Calculated properties

DFT (r2SCAN) predicts that CsAlS₂ [C2/c] ([010] axis strained by -2.25%, remaining dimensions unchanged) has an effective mass of electrons of 0.34 m_0.